| Crystal | Space group | Case | Method | Remark | Result |
|---|---|---|---|---|---|
| clean (111) surface of silver | - | band of the antisymmetric Ag-N stretch of N bonded to two Ag and two C (mixed with the torsion of CH3 bonded to N; skeletal bend at N bonded to two Ag and two C; one mode per cell) at the reacting site after the step SiMe3(NMe2) → SiMe3* + NMe2*, 1.2 nm² cell | r2SCAN+rVV10 | such values missed their lab check in r2SCAN+rVV10; the product may have lower forms | harmonic frequency ω 349 cm-1; harmonic vibrational frequency upon H-to-D isotopic substitution 302 cm-1 |
| luzonite-type Ga$_{0.75}$Al$_{0.25}$As | - | substitutional Sr impurity at the Al site (SrAl), an ordered alloy | DD-RSH-CAM | not converged with the cell's size; a lower state may be missing; a charge may not be stable; this method missed its lab check | trap level E$_t$ − E$_v$ (+/0) 0.11 eV; trap depth E$_c$ − E$_t$ (+/0) 1.78 eV |
| diamond-cubic Ge | Fd-3m | substitutional Ir (IrGe), neutral, 1 unpaired electron, 1e20 defects/cm³ | PBEsol (partly with r2SCAN force constants) + T-matrix and Boltzmann transport | the same calculation in r2SCAN missed its lab check; leaves out scattering by the defect's spin or reorientation; from a small supercell, whose images affect the defect strongly; the host's gap nearly or wholly closes in this functional; sensitive to a small gap between the defect's levels | avg. phonon-defect scattering rate (ΔM only, f = 0.5 THz) 0.042 ns⁻¹; avg. phonon-defect scattering rate (ΔM only, f = 1 THz) 1.1 ns⁻¹; avg. phonon-defect scattering rate (ΔM only, f = 1.5 THz) 30 ns⁻¹; avg. phonon-defect scattering rate (ΔM only, f = 2 THz) 41 ns⁻¹; avg. phonon-defect scattering rate (ΔM only, f = 3 THz) 20 ns⁻¹; avg. phonon-defect scattering rate (ΔM only, f = 4 THz) 15 ns⁻¹ |
| 4H-SiC | - | Si-Ti pair (SiC–TiSi), 4H polytype, charge +1, spin 1/2, on the quasi-cubic site of C and the quasi-cubic site of Si, about C3v symmetry, nucleus: Si with 4 C at 1.88 to 2.00 Å, 6.66 Å from the atom with the most spin | DD-PBE0 on HSE06 geometries | - | Voronoi spin population of the atom 0.013 electrons |
| HfZrO4 | Pc | W on Hf's site next to a vacancy of Zr, polar orthorhombic phase, Hf and Zr in alternate (001) planes, charge 0 | r²SCAN | - | Bader charge of one O atom 1.1 Å from the defect center -0.99 e; Bader charge of one O atom 2.0 Å from the defect center -1.24 e; Bader charge of one O atom 2.2 Å from the defect center -0.62 e; mean Bader charge per atom for 2 O atoms lying 2.7 Å from the defect center -1.27 e; q$_{Bader}$(O) for one atom 2.8 Å from the defect center (lower of 2 distinct values at this distance) -1.27 e; partial charge q from Bader analysis of one O atom 2.8 Å away from the defect center, the higher in signed value of 2 types there -0.77 e |
| N on O's site near the interface of amorphous Al2O3 on amorphous InGaZnO4 | - | 0.6 Å into the amorphous InGaZnO4 from interface 2, at a site bonded to 1 Al + 1 Ga + 1 In | HSE06 | one site in one model; a metastable level; the glass itself may hold the carrier; includes a wider rearrangement of the stack; not converged with the cell's size; an unsure charge correction; this method missed its lab check | +3/+2 trap level above the valence band edge of amorphous InGaZnO$_4$ 1.63 eV; thermodynamic transition level (+3/+2), energy below the conduction band minimum of amorphous InGaZnO$_4$ 1.00 eV; +3/+2 trap level above the valence band edge of amorphous Al$_2$O$_3$ 1.50 eV; thermodynamic transition level (+3/+2), energy below the conduction band minimum of amorphous Al$_2$O$_3$ 3.94 eV; +2/+1 trap level above the valence band edge of amorphous InGaZnO$_4$ 0.77 eV; thermodynamic transition level (+2/+1), energy below the conduction band minimum of amorphous InGaZnO$_4$ 1.85 eV |
| cubic Sc$_2$O$_3$ | Ia-3 | N-N pair (NO–NO), in its lowest form at each charge | r²SCAN | not checked against measurements | trap level E$_t$ − E$_v$ (2+/+) 1.99 eV; pressure coefficient of ε(+2/+1) − E$_V$ -22 meV/GPa; pressure coefficient of the depth of the (+2/+1) charge transition level below the conduction band edge 30 meV/GPa |
| clean (110) surface of molybdenum | - | band of the antisymmetric deformation of CH3 bonded to O (2 modes per cell) at the reacting site before the step OMe* → H2C=O* + H* (earlier: OMe is adsorbed alone), 1.1 nm² cell | rev-vdW-DF2 | such values missed their lab check in r2SCAN+rVV10 | intensity-weighted average harmonic wavenumber 1423 cm-1 |
| dissociation of adsorbed Si$_3$H$_8$ into SiH$_3$SiHSiH$_3$* and H* on Si-terminated CoSi$_2$(111) bearing 1.3 ⁱPr-amd per nm² | - | 1.49 nm² cell, iPr-amd: N,N'-diisopropylacetamidinate | rev-vdW-DF2 | this method missed its lab check on clean surfaces' barriers | forward barrier E$_a$,fwd, referenced to the adsorbed reactant 0.65 eV; TS energy vs. gas-phase reactant 0.26 eV |
| a-InGaZnO (In:Ga:Zn = 3:2:1) | - | O atom (bonded to 2 In and 2 Zn; 3.49 Å from the defect) at an O vacancy (charge 0; the missing O was bonded to 1 In, 1 Ga and 1 Zn; nearest metals Zn at 1.5 Å, Ga at 1.7 Å, In at 2.5 Å, In at 3.1 Å and Ga at 3.4 Å) | r²SCAN | not checked against measurements; a learned potential made the glass; with the core hole its sign may differ | initial-state O 1s binding energy relative to the average for oxygen in the defect-free film 0.38 eV; initial-state oxygen 1s core-electron binding energy minus that of the same atom without the defect -0.06 eV |
| rutile SnO$_2$ | P4$_2$/mnm | F-Zn pair (FO–ZnSn), in its lowest form at each charge | HSEsol | not checked against measurements | relaxation volume ΔV$_{rel}$ of the 0 charge state 1.9 Å3 |
| TiGe$_2$ | Fddd | decohesion between adjacent (001) planes, C54 structure, axes b < a < c, cut between atomic planes 2.19 Å apart, with Ti and Ge outermost on both sides | r²SCAN | - | traction at a rigid opening displacement of 0.15 Å 15.7 GPa; traction at a rigid opening displacement of 0.3 Å 24.4 GPa; traction at a rigid opening displacement of 0.45 Å 27.9 GPa; traction at a rigid opening displacement of 0.6 Å 29.2 GPa; traction at a rigid opening displacement of 0.8 Å 24.3 GPa; traction at a rigid opening displacement of 1.05 Å 16.6 GPa |
| solid Os(C5Me5)(C10H11) (C10H11 has SMILES [CH2-]C(C)=Cc1ccccc1) | - | molecular crystal, space group P21/c, 4 formula units per primitive cell, hypothetical packing copied from the Ru analogue | rev-vdW-DF2 | - | mass density 1.861 g/cm^3; cell edge length parallel to the unique axis 7.102 Å |
| amorphous In-Ga-Zn oxide (In:Ga:Zn = 4:1:1) | - | 12 O atoms (those within 4 Å of the defect) at an O vacancy (charge +2; the missing O was bonded to 2 In and 1 Zn; nearest metals Zn at 1.9 Å, In at 1.9 Å, In at 2.3 Å, In at 3.1 Å and In at 3.2 Å) | r²SCAN | not checked against measurements; a learned potential made the glass; without the cell's charged background, about 0.2 eV higher per unit of positive charge | mean initial-state chemical shift in O 1s binding energy with respect to the same sites in the defect-free host 0.06 eV |
| wurtzite BeO | - | Ti interstitial (Ti$_{i}$) | DD-RSH-CAM | a lower state may be missing; the guest may have taken a host atom's site; this method missed its lab check on levels | zero-phonon line energy E$_{ZPL}$ for capture of an electron by the defect with charge +3 6.58 eV; E$_{rel}$ (e⁻ capture at q = +3) 1.52 eV; average phonon energy for electron capture in charge state +3 101 meV; lower bound on the Huang–Rhys factor S for electron capture in charge state +3 15.1; classical electron capture barrier for charge state +3 4.22 eV; peak photon energy emitted if electron capture by the +3 charge state is radiative 5.06 eV |
| bixbyite In2O3 | Ia-3 | P on O's site, charge +3, P relaxed off the site, like an interstitial beside a vacancy, no free-carrier scattering, 1e20 defects/cm³ | PBEsol (partly with r2SCAN force constants) + T-matrix and Boltzmann transport | the same calculation in r2SCAN missed its lab check on dopants that give free carriers; the defect's scattering is probably a little low | κ$_{lat}$ at 300 K with the defect modeled as a pure force-constant perturbation 6.57 W/m-K |
| α-Al2O3 | R-3c | As on O's site, charge +5, As relaxed off the site, like an interstitial beside a vacancy | PBEsol (partly with r2SCAN force constants) + T-matrix | not checked against measurements; the defect's scattering is probably a little low; a charged defect's resonance can depend on the cell's size; rough, as an atom is too loosely held to be harmonic | lowest resonance frequency of phonon scattering from scattering phase shifts, sharp and broad resonances alike 1.6 THz |
| gas-phase addition reaction between MoO$_2$(acac)2 and CH$_3$OH that gives MoO(CH$_3$O)(acac)2(OH) | - | acac: acetylacetonate | transition-state theory with Eckart tunneling on PBE0-D3(BJ)//ωB97X-D3(BJ) | not checked against measurements; part of the path wasn't followed, so the barrier may be higher; may be far slower at low pressure | log10 rate constant (cm3 molecule-1 s-1, 100 °C, high-P limit) -27.7; log10 rate constant (cm3 molecule-1 s-1, 200 °C, high-P limit) -25.2; log10 rate constant (cm3 molecule-1 s-1, 300 °C, high-P limit) -23.5; log10 rate constant (cm3 molecule-1 s-1, 400 °C, high-P limit) -22.2 |
| N vacancy near the interface of Si$_3$N$_4$ on polar GaN surfaces | - | 0.8 Å into the GaN from interface 2, the N face, (000-1), of GaN against Si3N4, at a site bonded to 3 Ga + 1 Si, Fermi level at the VBM of GaN, against N2 molecules | r²SCAN | one site in one model; not checked against measurements | ΔH$_f$ (q = +1) 2.32 eV; ΔH$_f$ (q = 0) 4.41 eV |
| Mg substituting for Ni at the Σ9 (221)[1-10] symmetric tilt grain boundary in CsCl-type NiAl | - | 4.06 solute atoms per nm² | r2SCAN + Landauer transport | this method missed its lab check on pure metals' clean boundaries; a lower structure may exist; may not be converged | change in specific resistance relative to the clean grain boundary -0.030 fΩ m²; areal resistance 1.08 fΩ m²; mean probability of electron backscattering at the interface 53.4 %; Landauer conductance per unit cross-sectional area 0.4935 ×10¹⁵ S/m² |
| the reaction AlCl3* → AlCl2* + Cl* on Al-terminated RuAl(100) precovered with 5.6 Cl per nm² | - | 1.07 nm² cell | rev-vdW-DF2 | this method missed its lab check on clean surfaces' barriers; the saddle has no imaginary mode on a rigid slab; the search may have missed a lower arrangement of the layer | forward barrier E$_a$,fwd, referenced to the adsorbed reactant 0.56 eV |
| the first transition state in the aqueous cleavage of the Si-Si bond of SiH2-Si on an edge of a ten-atom cage cut from silicon and capped with H, as on a (100) face (a cluster model of silicon) by F⁻ with NH4⁺ | - | 3 further explicit waters, etchant at 1 mol/L, its parts already together, associative path; at this point: Si-F forms | ωB97M-V/SMD//B3LYP-D4 | - | WBI(Si–Si_leaving) 0.97; IAO net charge q(Si) of the central atom 0.45 e; net atomic charge of the leaving Si from IAO population analysis 0.02 e; Wiberg bond index of the forming Si–F bond 0.18 |
| ScAl | Pm-3m | Mg on Al's site | RPBE on r2SCAN geometries | not checked against measurements | dissolution energy of Mg with elemental bulk Mg and Al as reference states 0.51 eV |
| VN | P-6m2 | Ga diffusing interstitially | r²SCAN | - | q$_{Bader}$(Ga) at the transition state 0.97 e; m_Ga at the TS 0 μ_B; transition-state relaxation volume 20.5 Å3; closest Ga-N contact in the saddle-point configuration 1.76 Å; closest Ga-V contact in the saddle-point configuration 2.10 Å |